Computed values

KVCl3 [P63/mmc] by r²SCAN (remark: not the ground state; without LO-TO splitting) => highest optical phonon frequency at Γ 342 cm-1
N2SiZn [R-3m, rhombohedral], uniaxially strained by +1.6% along [0001] by mBJ => conduction-band effective mass 0.48 m₀
Cd3Se3Te2Zn2 [Cm, monoclinic] by r²SCAN => conduction-band effective mass 0.10 m₀
L12 TiIr3 [Pm-3m] by r²SCAN => density of states N(E) averaged over approximately E_F ± 0.4 eV 0.678 states/eV per atom, G_VRH 182.1 GPa, Young's modulus E in the Hill approximation 459.4 GPa, stiffness matrix element C11 473.5 GPa, stiffness matrix element C12 244.5 GPa, stiffness matrix element C44 248.5 GPa
AlBaSr2 [P4mm, tetragonal], fixed Sr2CaAl cell by r²SCAN+SOC => density of states N(E) averaged over approximately E_F ± 0.2 eV 0.796 states/eV per atom
CuLuPdSn [F-43m, cubic] by HSE12s => compression modulus 107 GPa
Cl4CsInK2 [P2/m, monoclinic] by TASK => calculated minimum direct band gap 5.439 eV
C2Zr3 [P-3m1, trigonal], (11-20) biaxial strain, ε = +1.5% by HSE06 => density of states N(E) averaged over approximately E_F ± 0.2 eV 0.424 states/eV per atom, E_strain 6.700 meV/atom, average in-plane normal stress (+ tensile, − compressive) 4.440 GPa